Simulation summary

Within HSEsol, a sheet of HSnPSe3 is found to have an E_vac − E_CBM of 3.76 eV.

Within r2SCAN, a 2D slab of Hf1 S3 Se1 Sn1 (in-plane uniaxial ε = +1.6%, ⊥ shortest lattice translation) is found to have an E_vac − E_CBM of 6.28 eV.

A sheet of GaS was studied in PBE+D3(BJ), where its E_vac − E_CBM equals 3.41 eV.

Within r2SCAN, a 2D slab of Pd1 Te2 (biaxially strained in plane by -2%) is found to have an E_vac − E_CBM of 3.80 eV.

A 2D slab of Ca1 H2 O2 (biaxially strained in plane by -3%) was studied in HSE06@PBE, where its E_vac − E_CBM equals 0.95 eV.

A 2D slab of Cr1 Mo1 O6 (biaxially strained in plane by +0.5%) was studied in rSCAN (remark: doubtful), where its E_vac − E_CBM equals 7.71 eV.

A sheet of GeSe was studied in PBEsol, where its E_vac − E_CBM equals 3.44 eV.

Within r2SCAN+D3(BJ), a 2D slab of Bi2 S3 (fixed Bi₂Se₃ cell) is found to have an E_vac − E_CBM of 5.59 eV.

Within PBEsol, a 2D slab of S2 Zr1 (biaxially strained in plane by -0.75%) is found to have an E_vac − E_CBM of 5.37 eV.

A sheet of BiSbI6 was studied in HSE06, where its E_vac − E_CBM equals 3.73 eV.

Within HSE06, a 2D slab of Hf1 S1 Se1 is found to have an E_vac − E_CBM of 4.81 eV.

Within LDA, a 2D slab of Ge1 S1 is found to have an E_vac − E_CBM of 3.49 eV.